DFT results

The reaction O-H* + Hf(OtBu)4 → O-Hf(OtBu)3* + tBuOH (Hf(OtBu)4 = tetrakis(tert-butoxo)hafnium) at a full inhibitor layer of bis(dimethylamino)dimethylsilane (bound by SiMe2(NMe2)2 + H* → SiC4H12N* + C2H7N; 1.7 per nm²) on a-HfO2 (6.7 OH/nm²) (1.19 nm² surface unit cell, gas-phase pressure of 10 Pa) was studied in transition-state theory on ωB97M-V//r²SCAN+rVV10 (remark: not checked against measurements; a higher saddle may lie on the way; a surface atom is drawn up, over an unknown barrier; an unconfirmed saddle; crowded by its periodic images; one patch of a glass that a learned potential made; with estimated vibrations), where its log10(net TOF / s⁻¹) at 150 °C, without competing reactions equals -10.2, its log10(net TOF / s⁻¹) at 250 °C, without competing reactions equals -9.1 and its log10(net TOF / s⁻¹) at 350 °C, without competing reactions equals -8.3.
The reaction Hacac → acac* + H* (by O-H scission, opening one of the surface's Si-O bonds; Hacac = acetylacetone (enol)) on a-SiO2 (4.1 OH/nm²) (1.45 nm² surface unit cell, gas-phase pressure of 10 Pa) was studied in transition-state theory on r²SCAN+rVV10 (remark: this method missed its lab check on sticking probabilities; one patch of a glass that a learned potential made; the product can fall back, so it assumes a further step that takes 1 s; the slab has a lower form; with estimated vibrations), where its log10(net TOF / s⁻¹) at 150 °C, without competing reactions equals -5.0, its log10(net TOF / s⁻¹) at 250 °C, without competing reactions equals -5.8, its log10(net TOF / s⁻¹) at 350 °C, without competing reactions equals -7.3 and its log10(net TOF / s⁻¹) at 450 °C, without competing reactions equals -8.3.